{"compound": "Ba5Ga2As", "space_group": "I4/mcm", "method": "r2SCAN", "energy of formation [eV per atom]": -0.6}
{"compound": "Ba3Sb4Se9", "space_group": "P21/c", "method": "r²SCAN+rVV10", "volume [Å³ per atom]": 31}
{"compound": "C16H17NO4", "space_group": "P21", "method": "r²SCAN+rVV10", "electron density of states mass [m_e]": 13, "effective density of conduction states at 300 K [per cm³]": 1.2e+21, "distance to the next conduction band [eV]": 0.00, "hole density of states mass [m_e]": 19, "effective density of valence states at 300 K [per cm³]": 2.1e+21, "distance to the next valence band [eV]": 0.00}
{"compound": "LaZr2", "space_group": "Cmcm", "method": "r2SCAN", "resistivity times mean free path along worst axis [×10⁻¹⁶ Ω m²]": 77.4}